DFT results

[r²SCAN] B8 BeTe: resistivity times mean free path along worst axis = 68.4 ×10⁻¹⁶ Ω m²
[r²SCAN] La5Os2O12 in No. 12: electrons per atom (filled shells, O 2p) = 4.8, band centre from the valence band top (filled shells, O 2p) = -3.78 eV
[r²SCAN] Sr3Ag4In7 in No. 12: plasma frequency = 3.80 eV, rms Fermi velocity = 5.62 ×10⁵ m/s, resistivity times mean free path = 21.2 ×10⁻¹⁶ Ω m², lowest plasma frequency = 3.13 eV, highest plasma frequency = 4.54 eV, resistivity times mean free path along best axis = 15.0 ×10⁻¹⁶ Ω m²
[r²SCAN] Ra2Cu2O3 in No. 12: distance to the next valence band = 0.00 eV
[r²SCAN] Ni2FeS4 in No. 227: field gradient Vzz (Ni) = -1.80 ×10²¹ V/m², field gradient's asymmetry (Ni) = 0.00, quadrupole coupling size (Ni) = 7.04 MHz, highest NQR line (Ni) = 3.52 MHz, field gradient Vzz (Fe) = 0.00 ×10²¹ V/m², field gradient Vzz (S) = -0.77 ×10²¹ V/m²
[r²SCAN] Nb2NiIr in No. 123: elastic constant (C11) = 284 GPa, elastic constant (C12) = 230 GPa, elastic constant (C13) = 181 GPa, elastic constant (C33) = 399 GPa, elastic constant (C44) = 123 GPa, elastic constant (C66) = 111 GPa
[r2SCAN+U] Sr2La6Cu7FeO20 in No. 6: elastic constant (C46) = 0.0 GPa
[r²SCAN] Sc2MgPt4Ga in P4/mmm: states at the Fermi level per eV per atom of its element (Sc 3d) = 0.51, states at the Fermi level per eV per atom of its element (Pt 5d) = 0.18, states at the Fermi level per eV per atom of its element (Ga 4s) = 0.059, states at the Fermi level per eV per atom of its element (Ga 4p) = 0.34